| Compound | Symmetry | Case | experiment | Theory | Remark | Result |
|---|---|---|---|---|---|---|
| trigonal InY2N3 | P-3m1, no. 164 | P = 15 GPa | - | PBE+D3(BJ)-ATM | - | min. optical phonon freq. at Γ (imag. as negative) 117.7 1/cm; mean clamped-ion dielectric constant 8.843 |
| cubic Ir2Hf | Fd-3m, no. 227 | - | - | PBEsol | - | min. optical phonon freq. at Γ (imag. as negative) -87.66 1/cm |
| WMoS2Te2 | P-6m2 | - | - | optB88-vdW | - | min. optical phonon freq. at Γ (imag. as negative) 27.32 1/cm |
| hexagonal cuprous bromide | P63mc, no. 186 | lattice parameters set to CuCl values | - | AM05 | - | min. optical phonon freq. at Γ (imag. as negative) -28.24 1/cm |
| SnSi3 | P-4m2 | on the lattice of GeSi3 | - | r2SCAN | - | min. optical phonon freq. at Γ (imag. as negative) 68.48 1/cm |
| tetragonal CdZnO2 | P4/mmm, no. 123 | +3.6% (100) biaxial strain, out-of-plane dimension fixed | - | r2SCAN | - | min. optical phonon freq. at Γ (imag. as negative) -173.7 1/cm |
| monoclinic BiMn2CuSe4 | Cm, no. 8 | - | - | PET-OMat-S (machine-learned potential) | - | min. optical phonon freq. at Γ (imag. as negative) 30.20 1/cm |
| trigonal ZnHgCdTe3 | P3m1, no. 156 | - | - | PBEsol | - | min. optical phonon freq. at Γ (imag. as negative) 22.09 1/cm |
| orthorhombic Pd7Fe3Mn2 | Fmmm, no. 69 | - | - | PET-OMat-S (machine-learned potential) | not the ground state | min. optical phonon freq. at Γ (imag. as negative) 64.12 1/cm |
| monoclinic lead(II) selenite | P21/m, no. 11 | +0.8% (001) biaxial strain | - | rVV10 | - | min. optical phonon freq. at Γ (imag. as negative) 49.21 1/cm |
| PbMgSSe | P4/mmm | - | - | PBEsol | - | min. optical phonon freq. at Γ (imag. as negative) -116.1 1/cm |
| rhombohedral NbTaNa2O6 | R3, no. 146 | - | - | PBEsol | - | min. optical phonon freq. at Γ (imag. as negative) 66.43 1/cm; mean clamped-ion dielectric constant 5.411; directionally averaged long-wavelength refractive index 2.326; extraordinary minus ordinary refractive index -0.020 |
| trigonal Mg2Cd4S5Te | P3m1, no. 156 | - | - | PBE | - | min. optical phonon freq. at Γ (imag. as negative) 25.55 1/cm |
| orthorhombic Al2In3P2Sb3 | Imm2, no. 44 | - | - | PET-OMAD-S (machine-learned potential) | - | min. optical phonon freq. at Γ (imag. as negative) 32.25 1/cm |
| tetragonal Hf2LaKO6 | P4/mmm, no. 123 | P = 6 GPa | - | r2SCAN+D3(BJ)-ATM | - | min. optical phonon freq. at Γ (imag. as negative) 14.21 1/cm |
| hexagonal Ga2TeSe | P-6m2, no. 187 | -2.4% (0001) biaxial strain | - | PBE+D3(BJ) | - | min. optical phonon freq. at Γ (imag. as negative) 18.32 1/cm |
| monoclinic Mn2Cd2SeTe3 | Cm, no. 8 | - | - | SevenNet-0+D3(BJ) (machine-learned potential) | - | min. optical phonon freq. at Γ (imag. as negative) 28.23 1/cm |
| antiperovskite Sc3BPb | - | - | - | PBEsol | - | min. optical phonon freq. at Γ (imag. as negative) 109.9 1/cm |
| orthorhombic GeSi3O8 | Pmmm, no. 47 | - | - | SevenNet-l3i5 (machine-learned potential) | - | min. optical phonon freq. at Γ (imag. as negative) 191.4 1/cm |
| B3 aluminium phosphide | - | +2.25% (001) biaxial strain, out-of-plane dimension fixed | unstrained AlP (F-43m): electronic permittivity = 7.54; unstrained AlP (zincblende, F-43m): refractive index = 3 (300 K) | PBE | - | min. optical phonon freq. at Γ (imag. as negative) 404.5 1/cm; mean clamped-ion dielectric constant 8.232; directionally averaged long-wavelength refractive index 2.869; extraordinary minus ordinary refractive index -0.021 |
| trigonal Al3Ga2InP6 | P31m, no. 157 | - | - | PBE | - | min. optical phonon freq. at Γ (imag. as negative) 96.62 1/cm |
| tetragonal CdAgHf2 | P4mm, no. 99 | -1.5% (001) biaxial strain | - | PBE | - | min. optical phonon freq. at Γ (imag. as negative) 80.30 1/cm |
| isoferroplatinum (FePt3) | - | - | - | EAM (force field) | not the ground state | min. optical phonon freq. at Γ (imag. as negative) 105.3 1/cm |
| cubic Pb3Y | Pm-3m, no. 221 | - | - | PBEsol | - | min. optical phonon freq. at Γ (imag. as negative) 67.89 1/cm |